vacant S site near the amorphous HfO2/monolayer WS2 interface, 1.5 Å into the monolayer WS2 from interface 2, total charge +1, reaction: H in the S vacancy → the vacancy + H on a nearby anion by r²SCAN+rVV10 + harmonic transition-state theory (remark: one path at one site in one model; the products have a lower arrangement; only H's modes are counted; no tunnelling; not checked against measurements) -> reverse H/D kinetic isotope effect at 125 °C 2.9, reverse H/D kinetic isotope effect at 400 °C 2.1